DFT results

Formula; Symmetry; Method; Result
Cs4OBr2; I4/mmm, tetragonal; r²SCAN+rVV10; "electron occupation of the 5p subshell per cesium atom 6.0; occupied Cs 5p band center relative to the valence band maximum -9.57 eV; electron occupation of the 2p subshell per oxygen atom 5.5; occupied O 2p band center relative to the valence band maximum -0.73 eV; electron occupation of the 4p subshell per bromine atom 5.8; occupied Br 4p band center relative to the valence band maximum -3.97 eV"
MnSbSe2Cl; C2/m, monoclinic; r²SCAN+rVV10; "electron occupation of the 3d subshell per manganese atom 5.3; occupied Mn 3d band center relative to the valence band maximum -2.82 eV; electron occupation of the 5s subshell per antimony atom 1.9; occupied Sb 5s band center relative to the valence band maximum -8.52 eV; electron occupation of the 5p subshell per antimony atom 2.4; electron occupation of the 4p subshell per selenium atom 4.6"
CaMn6P4; P-6m2; DFT-r2SCAN; "electron occupation of the 3d subshell per manganese atom 5.7; normalized first moment of the occupied Mn 3d projected density of states about E_F -2.96 eV; electron occupation of the 3p subshell per phosphorus atom 4.2; normalized first moment of the occupied P 3p projected density of states about E_F -4.25 eV"
Pd(NH3)2(NO2)2; P-1, triclinic; r²SCAN+rVV10; "electron occupation of the 1s subshell per hydrogen atom 0.5; occupied H 1s band center relative to the valence band maximum -6.94 eV"
HfPd7Sb2; I4/mmm; DFT-r2SCAN; "electron occupation of the 5p subshell per antimony atom 3.3; normalized first moment of the occupied Sb 5p projected density of states about E_F -4.23 eV"
Y2Co5Ni5; Pmmm, orthorhombic; DFT-r2SCAN; "electron occupation of the 4d subshell per yttrium atom 2.3; normalized first moment of the occupied Y 4d projected density of states about E_F -2.86 eV; electron occupation of the 3d subshell per cobalt atom 7.7; normalized first moment of the occupied Co 3d projected density of states about E_F -2.85 eV; electron occupation of the 3d subshell per nickel atom 8.8; normalized first moment of the occupied Ni 3d projected density of states about E_F -2.20 eV"
CuCr2O4H; P-6m2; r²SCAN+U; "electron occupation of the 3d subshell per copper atom 9.6; occupied Cu 3d band center relative to the valence band maximum -1.53 eV; electron occupation of the 3d subshell per chromium atom 4.1; occupied Cr 3d band center relative to the valence band maximum -2.96 eV; electron occupation of the 2p subshell per oxygen atom 5.0; occupied O 2p band center relative to the valence band maximum -4.72 eV"
Sc5P2; P-1; DFT-r2SCAN; "electron occupation of the 3d subshell per scandium atom 1.9; normalized first moment of the occupied Sc 3d projected density of states about E_F -1.51 eV; electron occupation of the 3p subshell per phosphorus atom 4.1; normalized first moment of the occupied P 3p projected density of states about E_F -3.78 eV"
Y3CrPd12; P4/mmm, tetragonal; DFT-r2SCAN; "electron occupation of the 4d subshell per yttrium atom 2.0; normalized first moment of the occupied Y 4d projected density of states about E_F -2.85 eV; electron occupation of the 3d subshell per chromium atom 4.8; normalized first moment of the occupied Cr 3d projected density of states about E_F -1.73 eV; electron occupation of the 4d subshell per palladium atom 9.4; normalized first moment of the occupied Pd 4d projected density of states about E_F -2.61 eV"
BaAuGa2Sn; I4mm, tetragonal; DFT-r2SCAN; "electron occupation of the 5p subshell per barium atom 5.9; normalized first moment of the occupied Ba 5p projected density of states about E_F -13.67 eV; electron occupation of the 5d subshell per gold atom 9.6; normalized first moment of the occupied Au 5d projected density of states about E_F -4.95 eV; electron occupation of the 4s subshell per gallium atom 1.4; normalized first moment of the occupied Ga 4s projected density of states about E_F -5.80 eV"
PtOF2; Pca21, orthorhombic; r²SCAN+rVV10; "electron occupation of the 5d subshell per platinum atom 7.5; occupied Pt 5d band center relative to the valence band maximum -4.00 eV; electron occupation of the 2p subshell per oxygen atom 4.8; occupied O 2p band center relative to the valence band maximum -4.66 eV; electron occupation of the 2p subshell per fluorine atom 5.5; occupied F 2p band center relative to the valence band maximum -3.83 eV"
Cu2MgAsSe4; I-42m, tetragonal; DFT-r2SCAN; "electron occupation of the 3d subshell per copper atom 9.7; normalized first moment of the occupied Cu 3d projected density of states about E_F -2.29 eV; electron occupation of the 4s subshell per arsenic atom 1.8; normalized first moment of the occupied As 4s projected density of states about E_F -11.43 eV; electron occupation of the 4p subshell per arsenic atom 2.8; electron occupation of the 4p subshell per selenium atom 4.8"
Ba2NiRhIn4; Amm2, orthorhombic; DFT-r2SCAN; "electron occupation of the 5s subshell per indium atom 1.3; normalized first moment of the occupied In 5s projected density of states about E_F -5.57 eV; electron occupation of the 5p subshell per indium atom 2.4; normalized first moment of the occupied In 5p projected density of states about E_F -2.47 eV"
Li2BaSrH6; Fm-3m, cubic; DFT-r2SCAN; "electron occupation of the 5p subshell per barium atom 6.0; occupied Ba 5p band center relative to the valence band maximum -12.07 eV; electron occupation of the 1s subshell per hydrogen atom 1.6; occupied H 1s band center relative to the valence band maximum -2.12 eV"
Bi2CuNbO6; P21/c, monoclinic; DFT-r2SCAN; "electron occupation of the 6s subshell per bismuth atom 1.7; occupied Bi 6s band center relative to the valence band maximum -9.49 eV; electron occupation of the 6p subshell per bismuth atom 1.3; occupied Bi 6p band center relative to the valence band maximum -5.28 eV; electron occupation of the 3d subshell per copper atom 9.6; occupied Cu 3d band center relative to the valence band maximum -1.19 eV"
CaFeSnF6; P42nm, tetragonal; r²SCAN+U; "electron occupation of the 3d subshell per iron atom 6.1; occupied Fe 3d band center relative to the valence band maximum -3.25 eV; electron occupation of the 5s subshell per tin atom 1.8; occupied Sn 5s band center relative to the valence band maximum -4.03 eV; electron occupation of the 5p subshell per tin atom 0.7; occupied Sn 5p band center relative to the valence band maximum -5.42 eV"